Computed values

[Quantum ESPRESSO (PBE)] 5 µm thick 2H-GaN layer with a doping concentration of 1 × 10¹⁷ cm⁻³: breakdown voltage = 152 V, peak field at breakdown = 2.44 MV/cm, log10 of the tunnelling current at breakdown = 0.522 A/cm², holes' ionisation threshold = 2.93 eV
[VASP (PBE)] 1-micron-thick AlAs with 1E15/cm³ doping: breakdown voltage = 42.0 V, electrons' ionisation threshold = 2.98 eV
[diode avalanche simulation with ionisation coefficients from HSE06-matched PBE bands and PBE phonons] 1 µm of GaAs, doped to 2e15 cm⁻³: breakdown voltage = 30.7 V
[VASP (PBE)] 2e15 cm⁻³ doped 4H-SiC of thickness 40 µm: breakdown voltage = 4040 V, electrons' drift velocity at breakdown = 0.889 10⁷ cm/s, holes' ionisation threshold = 3.27 eV
[VASP (PBE)] 1.4 µm of Ga2AsP, doped to 1e15 cm⁻³: breakdown voltage = 47.7 V, log10 of the tunnelling current at breakdown = -9.78 A/cm², electrons' ionisation threshold = 2.55 eV
[VASP (mBJ)] In₄AsP₃ film of thickness 1.06 µm and doping density 3 × 10^16 cm^-3: breakdown voltage = 41.7 V, log10 of the tunnelling current at breakdown = -8.36 A/cm², electrons' drift velocity at breakdown = 0.498 10⁷ cm/s, field at which holes ionise 10⁴ times per cm = 0.404 MV/cm
[VASP (mBJ)] 1-micron-thick AlInP₂ with 1E15/cm³ doping: breakdown voltage = 71.7 V, electrons' ionisation threshold = 3.42 eV, electrons' drift velocity at breakdown = 0.574 10⁷ cm/s
[Quantum ESPRESSO (PBE)] 20 µm of 3C-Ga3InN4, doped to 5e15 cm⁻³: breakdown voltage = 129 V, peak field at breakdown = 0.474 MV/cm, log10 of the tunnelling current at breakdown = -5.37 A/cm², field at which electrons ionise 10⁴ times per cm = 0.287 MV/cm, electrons' drift velocity at breakdown = 2.09 10⁷ cm/s
[Quantum ESPRESSO (PBE)] 7e15 cm⁻³ doped 4H-AlN of thickness 3.3 µm: breakdown voltage = 1430 V, log10 of the tunnelling current at breakdown = -6.85 A/cm², field at which electrons ionise 10⁴ times per cm = 5.17 MV/cm, holes' ionisation threshold = 4.66 eV
[Quantum ESPRESSO (PBE)] 20 µm of hexagonal (2H) carbon with a dopant density of 2×10¹⁵ cm⁻³: breakdown voltage = 4740 V, electrons' drift velocity at breakdown = 1.52 10⁷ cm/s, holes' ionisation threshold = 6.40 eV
[VASP (mBJ)] Al₃InP₄ film of thickness 0.65 µm and doping density 3 × 10^16 cm^-3: breakdown voltage = 48.2 V, electrons' ionisation threshold = 3.56 eV, electrons' drift velocity at breakdown = 0.626 10⁷ cm/s
[VASP (mBJ)] 0.7 µm of Al3InAsP3, doped to 1e15 cm⁻³: breakdown voltage = 50.0 V, electrons' ionisation threshold = 3.60 eV, electrons' drift velocity at breakdown = 0.597 10⁷ cm/s
[VASP (PBE)] 0.7 µm of InP, doped to 1e15 cm⁻³: breakdown voltage = 26.9 V, log10 of the tunnelling current at breakdown = 1.92 A/cm², field at which holes ionise 10⁴ times per cm = 0.300 MV/cm
[VASP (mBJ)] 1-micron-thick GaP with 1E15/cm³ doping: breakdown voltage = 54.2 V, electrons' drift velocity at breakdown = 0.666 10⁷ cm/s
[VASP (mBJ)] 10 µm of 3C-BP, doped to 3.5e15 cm⁻³: breakdown voltage = 527 V, field at which electrons ionise 10⁴ times per cm = 1.00 MV/cm, electrons' drift velocity at breakdown = 1.26 10⁷ cm/s
[PBE bands corrected to HSE06 with PBE electron-phonon scattering, in energy-diffusion and device equations] 20 µm of 2H-BP, doped to 2e15 cm⁻³: breakdown voltage = 933 V, peak field at breakdown = 0.867 MV/cm
[Quantum ESPRESSO (PBE)] 3C-AlGaN₂ (thickness 20 µm, doping 1.4e16 cm⁻³): breakdown voltage = 1130 V, peak field at breakdown = 2.56 MV/cm, log10 of the tunnelling current at breakdown = -5.95 A/cm², field at which electrons ionise 10⁴ times per cm = 3.22 MV/cm
[VASP (PBE)] 0.6-micron-thick Al₃GaP₄ with 1E15/cm³ doping: breakdown voltage = 34.6 V, electrons' ionisation threshold = 2.90 eV
[VASP (mBJ)] 6-micron-thick 4H-BN at a doping level of 1e16/cm³: breakdown voltage = 3750 V, field at which electrons ionise 10⁴ times per cm = 9.82 MV/cm, holes' ionisation threshold = 8.20 eV
[VASP (PBE)] 0.8-micron-thick In₂AsP with 1E15/cm³ doping: breakdown voltage = 12.8 V, log10 of the tunnelling current at breakdown = 6.64 A/cm², electrons' ionisation threshold = 2.48 eV, electrons' drift velocity at breakdown = 0.664 10⁷ cm/s, field at which holes ionise 10⁴ times per cm = 0.201 MV/cm
[VASP (PBE)] 1.25-micron-thick AlGa₃As₃P with 1E15/cm³ doping: breakdown voltage = 42.2 V, log10 of the tunnelling current at breakdown = -8.78 A/cm², electrons' drift velocity at breakdown = 0.587 10⁷ cm/s, field at which holes ionise 10⁴ times per cm = 0.348 MV/cm
[VASP (PBE)] 1.6-micron-thick AlGaAsP with 1E15/cm³ doping: breakdown voltage = 65.9 V, electrons' ionisation threshold = 2.73 eV
[VASP (PBE)] 1 µm of AlGaAs2, doped to 1e15 cm⁻³: breakdown voltage = 33.0 V, log10 of the tunnelling current at breakdown = -9.02 A/cm², field at which holes ionise 10⁴ times per cm = 0.347 MV/cm
[diode avalanche simulation with ionisation coefficients from HSE06-matched PBE bands and PBE phonons] 0.65-micron-thick Ga₄As₃P with 1E15/cm³ doping: breakdown voltage = 25.9 V